The V_{Mg}^× defect in a sheet of Mg2SeI2 (supercell of 35 atoms) was studied in DFT-PBEsol, where its work function equals 6.17 eV.

HgMg2ZnTe4 (Pmm2) was studied in WC, where its volume equals 33.1 Å³/atom.

a Fe3B(010) slab (Pnma) (16.3 Å thin film) was studied in HSE12s (remark: doubtful), where its work function equals 3.64 eV.

Sc4Au3Ge (R-3m) was studied in DFT-PBEsol, where its density of states within about 0.2 eV of the Fermi level equals 0.766 states/eV per atom, its shear modulus (Hill average) equals 13.62 GPa, its Young's modulus (Hill average) equals 39.20 GPa, its elastic constant C11 equals 162.2 GPa, its elastic constant C12 equals 93.56 GPa and its elastic constant C13 equals 79.05 GPa.

The Bi_{Zr}^× defect in ZrBi (P2_13) (supercell of 32 atoms) was studied in DFT-r2SCAN, where its density of states within about 0.4 eV of the Fermi level equals 0.481 states/eV per atom.

A nanosheet of Sc2Bi2Sb2Te9 (Cm) (N = 2 layers) was studied in HSE06+D3(BJ), where its ionization energy equals 5.26 eV.

Within optB88-vdW, TaSn (P2_13) is found to have an energy of formation of 0.28 eV/atom.

Within rVV10, a nanosheet of SnGeSb4Te8 (Pm) (1 layer thick) (remark: doubtful) is found to have an ionization energy of 5.26 eV.

The V_{Ga}^× defect (site 1 of 6) in Ga6P3AsSb2 (P3m1) (supercell of 36 atoms) was studied in DFT-HSE06, where its calculated gap between filled and empty levels equals 0.000 eV.

Within PBEsol+U, a CrBr2(001) slab (P4_2/mnm) (7.5 Å thin film) is found to have an ionization energy of 6.08 eV.

Within DFT-HSE06, a RaAg2SiSe4(001) slab (I222) (4.2 Å thin film) is found to have an ionization energy of 5.98 eV.

The Ge_{Ti} defect in C15 TiCo2 (Fd-3m) (1 in every 8 substituted) was studied in DFT-r2SCAN (remark: doubtful: the cells may be in different spin or electronic states, so their differences needn't come from the stated change), where its mean distance from the doped site to its 16 nearest neighbours equals 2.792 Å.

CoCu3Ni (Cm) was studied in EAM (force field), where its bulk modulus equals 129 GPa.

Within HLE16, a nanosheet of WSTe is found to have an electron affinity of 5.00 eV.

Within SevenNet-l3i5 (machine-learned potential), the P_{Ga}^× defect (next to 4 Sb) in In2Ga2PSb3 (Amm2) (32-site supercell, all Δμ = 0 relative to the elemental phases) is found to have a defect formation energy of 1.04 eV.

a FeNi6(100) slab (I4/mmm) (4.9 Å thin film) was studied in DFT-r2SCAN (remark: doubtful: the cells may differ in a second way, such as a distortion that only some of them made, so their differences needn't come from the stated change), where its surface energy equals 2.54 J/m2.

Within PET-MAD-S 1.6+D3(BJ) (machine-learned potential), Zr3S5Te (P31m) is found to have an energy of formation of -1.75 eV/atom.

SrMg9Pd3 (P-1) was studied in mBEEF, where its density of states within about 0.4 eV of the Fermi level equals 0.427 states/eV per atom.

Within DFT-HSE06, Si substituting for Al in Ga5AlSb6 (Pmm2) (1 in 4) (remark: doubtful) is found to have a substitution energy of 1.87 eV.

Within DFT-r2SCAN, SbFeO2F2 (C2/c) is found to have a largest spin moment on one atom of 4.075 μB.

Within DFT-r2SCAN, Sr2PdZn (R3m) is found to have an energy of formation of -0.48 eV/atom.

Mn3Fe9Co2Ni (Cm) was studied in DFT-PBEsol (remark: doubtful), where its net moment equals 0.13 μB/atom.

The (001) surface of HfCoAl2 (Cmcm) (6.6 Å film) was studied in DFT (LDA), where its density of states within about 0.2 eV of the Fermi level equals 0.782 states/eV per atom.

an alpha-Sn(311) slab (hydrogen-terminated film, 7.9 Å thick) was studied in DFT-PBEsol, where its electron affinity equals 3.91 eV.